First-principles data

Q: What does DFT (LDA) give for the neutral point defect v_{Ag} (site 2 of 2) in Ag2MnAlS4 in I-4 (32-atom cell) (remark: doubtful: the average over energy may be far from the value at the Fermi level itself, and can even change the other way)?
A: The DOS within ~0.4 eV of E_F is 0.376 states/eV per atom.

Q: What does DFT (PBEsol) give for Al2GaP3 in C2/m?
A: The DOS within ~0.4 eV of E_F is 0.386 states/eV per atom.

Task: estimate the DFT (r2SCAN) result for BaYB12 in P4/mmm.
Answer: DOS within ~0.4 eV of E_F 0.068 states/eV per atom

Q: What does hybrid DFT (HSE06) give for a neutral O vacancy (next to 1 Fe and 1 Ti) in Sr3TiFe2O9 in P-3m1 (45-atom cell)?
A: The DOS within ~0.4 eV of E_F is 0.021 states/eV per atom, the DOS spin polarization near E_F is 99.99 %, the total spin magnetic moment of the cell is 26 Bohr magnetons and the maximum local spin moment is 3.955 Bohr magnetons.

Q: What does hybrid DFT (HSE06) give for Zr substituting for Ti in TiB2 in P-3m1 (1 in 18)?
A: The DOS within ~0.4 eV of E_F is 0.108 states/eV per atom.

Task: estimate the GAM result for Sr2Ca2La4In7Sn in Cm (middle pair).
Answer: DOS within ~0.4 eV of E_F 0.856 states/eV per atom

Task: estimate the DFT (r2SCAN) result for the neutral point defect v_{Zn} (12-fold site) in Au2Zn2Al in P2/c (30-atom cell).
Answer: DOS within ~0.4 eV of E_F 0.303 states/eV per atom

Task: estimate the r2SCAN+SOC result for the point defect Li_{Pd} (site 3 of 4) in Ti2Pd9Ge in P4/mmm (1 in 36).
Answer: DOS within ~0.4 eV of E_F 0.355 states/eV per atom

Task: estimate the rev-vdW-DF2 result for an ultrathin sheet of Zr2TaS6 (remark: doubtful).
Answer: DOS within ~0.4 eV of E_F 0.418 states/eV per atom

Q: What does rVV10 give for La substituting for Hf (site 1 of 2) in Hf4TaSe10 in P-1 (1 in 8)?
A: The DOS within ~0.4 eV of E_F is 0.257 states/eV per atom.

Q: What does WC give for MgIrZn2 in Fmmm?
A: The DOS within ~0.4 eV of E_F is 0.345 states/eV per atom.

Task: estimate the DFT (PBEsol) result for Pt substituting for Au (6-fold site) in Ni2AuIn2 in P3m1 (1 in 6).
Answer: DOS within ~0.4 eV of E_F 0.590 states/eV per atom

Q: What does HSE12s give for Nb3W3Mo2 in Immm?
A: The DOS within ~0.4 eV of E_F is 0.455 states/eV per atom.

Task: estimate the hybrid DFT (HSE06) result for the point defect Tl_{In} in Ti2MnIn in P4/mmm (1 in 8).
Answer: DOS within ~0.4 eV of E_F 0.370 states/eV per atom

Task: estimate the hybrid DFT (HSE06) result for Hf substituting for Zr (next to 6 N) in Zr3Ti3C2N4 in Pmm2 (16.7% Hf).
Answer: DOS within ~0.4 eV of E_F 0.261 states/eV per atom

Task: estimate the DFT (r2SCAN) result for the point defect Lu_{Y} (site 2 of 2) in LaY4Cu5 in P4/mmm (1 in 16).
Answer: DOS within ~0.4 eV of E_F 0.688 states/eV per atom

Task: estimate the HISS result for a neutral Cu vacancy in CuIn2Sn2 in C2/c (30-atom cell).
Answer: DOS within ~0.4 eV of E_F 0.365 states/eV per atom

Task: estimate the hybrid DFT (HSE06) result for VNi in Pnma.
Answer: DOS within ~0.4 eV of E_F 0.573 states/eV per atom

Task: estimate the AM05 result for a neutral B interstitial in NiSb2 in Pa-3 (24-atom cell).
Answer: DOS within ~0.4 eV of E_F 0.398 states/eV per atom

Task: estimate the hybrid DFT (HSE06) result for AgNiPtO4 in Imma.
Answer: DOS within ~0.4 eV of E_F 0.032 states/eV per atom, DOS spin polarization near E_F 62.41 % and maximum local spin moment 1.116 Bohr magnetons

Q: What does DFT (LDA) give for CoAlSi in F-43m?
A: The DOS within ~0.4 eV of E_F is 0.627 states/eV per atom.

Q: What does hybrid DFT (HSE06) give for the neutral point defect Co_{Pt} in Fe2CoPtB2 in Fmm2 (36-atom cell)?
A: The DOS within ~0.4 eV of E_F is 0.300 states/eV per atom, the DOS spin polarization near E_F is -32.59 %, the total spin magnetic moment of the cell is 42.81 Bohr magnetons and the maximum local spin moment is 2.938 Bohr magnetons.

Q: What does LDA (VWN) give for the point defect Hf_{Ti} (next to 6 Ga and 6 Ti) in Ti2Ga in Cmcm (12.5% Hf)?
A: The DOS within ~0.4 eV of E_F is 1.052 states/eV per atom.

Task: estimate the r2SCAN+SOC result for Hf3Ru4Al in Pmmm.
Answer: DOS within ~0.4 eV of E_F 0.340 states/eV per atom

Q: What does r2SCAN+rVV10 give for the neutral point defect Cu_{i} in Ge5Si2C in Cmm2 (32-atom cell)?
A: The DOS within ~0.4 eV of E_F is 0.160 states/eV per atom.

Task: estimate the HISS result for the neutral point defect v_{Pd} in LuPd2Si2 in I4/mmm (25-atom cell).
Answer: DOS within ~0.4 eV of E_F 0.352 states/eV per atom

Q: What does DFT (r2SCAN) give for the point defect Ag_{Rh} (site 2 of 3) in Sr2MgRh4As3 in C222 (1 in 12)?
A: The DOS within ~0.4 eV of E_F is 0.550 states/eV per atom.

Q: What does hybrid DFT (HSE06) give for the neutral point defect v_{Mo} in Sc3MoN4 in P2/c (32-atom cell)?
A: The DOS within ~0.4 eV of E_F is 0.108 states/eV per atom.

Task: estimate the r2SCAN+SOC result for Li substituting for Pd in Nb2Pd4InGa in Pmmm (1 in 16).
Answer: DOS within ~0.4 eV of E_F 0.609 states/eV per atom

Q: What does DFT (PBEsol) give for the neutral point defect v_{Zr} (next to 1 Sc, 12 Zn and 3 Zr) in ScZr3Zn8 in P3m1 (36-atom cell)?
A: The DOS within ~0.4 eV of E_F is 0.866 states/eV per atom.

Q: What does DFT (r2SCAN) give for the neutral point defect v_{Fe} (next to 8 Fe) in Fe11Ge5 in Pm-3m (32-atom cell)?
A: The DOS within ~0.4 eV of E_F is 0.590 states/eV per atom, the DOS spin polarization near E_F is -37.96 %, the total spin magnetic moment of the cell is 49.25 Bohr magnetons and the maximum local spin moment is 2.968 Bohr magnetons.

Task: estimate the DFT (r2SCAN) result for RuNiSi in Pnma.
Answer: DOS within ~0.4 eV of E_F 0.773 states/eV per atom, Voigt–Reuss–Hill shear modulus 103.4 GPa, isotropic Young's modulus in the Voigt–Reuss–Hill (VRH) scheme 273.6 GPa, Poisson's ratio from the Hill-averaged bulk and shear moduli 0.324, speed of sound (longitudinal, polycrystalline) 6.715 km/s and transverse elastic wave velocity in the polycrystal 3.430 km/s